amorphous InGaZnO4 with a low mass density of 4.75 g cm⁻³, Ga atom (neighbours O at 1.80, 1.86 and 1.97 Å; H at 1.56 Å; nearest metal Zn at 2.78 Å; 1.56 Å from the defect) at interstitial H (charge -1; as H on metal; nearest metals Ga at 1.6 Å, Zn at 2.4 Å, Ga at 3.3 Å, Zn at 3.4 Å and Zn at 3.5 Å) by r²SCAN (remark: such values missed their lab check; a learned potential made the glass; usually not the lowest form at this charge) => ⁷¹Ga quadrupole coupling C_Q (eQV_zz/h) 28.6 MHz, quadrupolar asymmetry parameter η_Q 0.54